Simulation summary

Calculations on an S atom (bonded to 3 Ru of the surface) of reacted H2S (split into S (on Ru) and 2 × H (on Ru)) on uncovered (0001) face of ruthenium (surface concentration Γ = 0.99 nm⁻²) with r2SCAN ΔSCF on r2SCAN+rVV10 geometries (remark: other products may be lower) yield a S 2p3/2 BE (vs. E$_{F}$, one-point calibration to experiment) of 161.43 eV.

Calculations on an S atom (bonded to 3 Cu of the surface) of reacted COS (split into CO (on Cu) and S (on Cu)) on bare Cu(111) (coverage 1.14 per nm²) with r2SCAN ΔSCF on r2SCAN+rVV10 geometries (remark: its lab check passed, but had no case like this; other products may be lower) yield a S 2p3/2 BE (vs. E$_{F}$, one-point calibration to experiment) of 160.59 eV.

Calculations on an S atom (bonded to 2 C, and to Co of the surface) of intact adsorbed thiophene on bare CoSi2(111), ending in a Si-Co-Si trilayer (coverage 0.91 per nm²) with RPBE ΔSCF on r2SCAN+rVV10 geometries (remark: its lab check passed, but had no case like this) yield a S 2p3/2 BE (vs. E$_{F}$, one-point calibration to experiment) of 163.51 eV.

With HSE06 ΔSCF on r2SCAN+rVV10 geometries, we obtain for an S atom (in C2H5S; bonded to C, and to Zr of the surface; accepting 2 H bonds from O) of reacted EtSH (split into C2H5S (on Zr) and H (on O)) on OH-terminated m-ZrO$_{2}$($\bar{1}$11) (4.5 bridging OH nm⁻²) (surface concentration Γ = 0.75 nm⁻²) (remark: its lab check passed, but had no case like this; other products may be lower) a S 2p3/2 core-electron binding energy (CEBE) from the adsorbate-free substrate's vacuum level on a scale anchored to one measured line of 166.03 eV.

With RPBE ΔSCF on r2SCAN+rVV10 geometries, we obtain for an S atom (bonded to C, and to Ir of the surface) of intact adsorbed COS on O-covered Ir(111) (0.25 ML, fcc sites, 2×2) (surface concentration Γ = 0.98 nm⁻²) (remark: its lab check passed, but had no case like this; at best metastable, as a reacted form is lower) a S 2p3/2 BE (vs. E$_{F}$, one-point calibration to experiment) of 161.29 eV.

Calculations on an S atom (bonded to O and Al of the surface; accepting an H bond from O) of reacted atomic S (turned into HOS (with OH from the slab, on Al)) on OH-terminated amorphous Al$_{2}$O$_{3}$ (7.2 OH nm⁻²) (surface concentration Γ = 0.90 nm⁻²) with HSE06 ΔSCF on r2SCAN+rVV10 geometries (remark: its lab check passed, but had no case like this; one small patch, and a learned potential made the glass; the surface is metastable, as it has a lower form; other products may be lower; less sure, as electrons probably drifted into a level that the hole pulls down) yield a S 2p3/2 core-electron binding energy (CEBE) from the adsorbate-free substrate's vacuum level on a scale anchored to one measured line of 168.46 eV.

Calculations on an S atom (in ClOS; bonded to O and Cl, and to O of the surface; accepting an H bond from O) of reacted SOCl2 (split into ClO2S (with O from the slab, on Hf) and Cl (on Hf)) on OH-terminated amorphous HfO$_{2}$ (6.7 OH nm⁻²) (surface concentration Γ = 0.84 nm⁻²) with r2SCAN ΔSCF on r2SCAN+rVV10 geometries (remark: its lab check passed, but had no case like this; one small patch, and a learned potential made the glass; other products may be lower; less sure, as electrons probably drifted into a level that the hole pulls down) yield a S 2p3/2 core-electron binding energy (CEBE) from the adsorbate-free substrate's vacuum level on a scale anchored to one measured line of 171.45 eV.

Calculations on a surface S atom (bonded to H and Zn, and to Hf of the adsorbate; accepting an H bond from S, donating an H bond to S; level with the adsorbate-free surface's top heavy atom) beside the adsorbed product of the step S-H* + Hf(NMe2)4 → S-Hf(NMe2)3* + HNMe2 on zinc-blende ZnS(110), with one H2S for each top Zn, a third of them split into SH and H (surface concentration Γ = 0.82 nm⁻²) with PBEsol ΔSCF on r2SCAN+rVV10 geometries (remark: its lab check passed, but had no case like this; the surface is metastable, as it has a lower form; the product may have lower forms) yield a S 2p3/2 core-electron binding energy (CEBE) from the adsorbate-free substrate's vacuum level on a scale anchored to one measured line of 166.66 eV and a S 2p3/2 binding energy shift relative to the substrate peak of 0.19 eV.

Calculations on an S atom (in F2S; bonded to 2 F, and to 2 Si of the surface) of reacted SF4 (split into F2S (on Si) and 2 × F (on Si)) on Si(100)-(2×1), with one H on each dimer atom (coverage 0.85 per nm²) with r2SCAN ΔSCF on r2SCAN+rVV10 geometries (remark: its lab check passed, but had no case like this; other products may be lower; less sure, as electrons probably drifted into a level that the hole pulls down) yield a S 2p3/2 core-electron binding energy (CEBE) from the adsorbate-free substrate's vacuum level on a scale anchored to one measured line of 169.04 eV.

With r2SCAN ΔSCF on r2SCAN+rVV10 geometries, we obtain for an S atom (bonded to H and C, and to 2 Mo of the surface) of intact adsorbed EtSH on p(2×1)-O/Mo(110) (0.5 ML, threefold hollow) (surface concentration Γ = 0.89 nm⁻²) (remark: its lab check passed, but had no case like this; at best metastable, as a reacted form is lower) a S 2p3/2 BE (vs. E$_{F}$, one-point calibration to experiment) of 163.88 eV.

With PBEsol ΔSCF on r2SCAN+rVV10 geometries, we obtain for an S atom (in a molecule with no bond to the surface; bonded to H and C; accepting an H bond from O) of intact adsorbed HexSH on α-cristobalite SiO$_{2}$(101) with 4.9 Q³ silanols/nm² (surface concentration Γ = 0.61 nm⁻²) (remark: its lab check passed, but had no case like this) a S 2p3/2 core-electron binding energy (CEBE) from the adsorbate-free substrate's vacuum level on a scale anchored to one measured line of 168.80 eV.

Calculations on an S atom (bonded to H and C, and to Ni of the surface) of intact adsorbed BuSH on bare NiAl(110) surface (surface concentration Γ = 1.08 nm⁻²) with RPBE ΔSCF on r2SCAN+rVV10 geometries (remark: its lab check passed, but had no case like this) yield a S 2p3/2 BE (vs. E$_{F}$, one-point calibration to experiment) of 163.63 eV.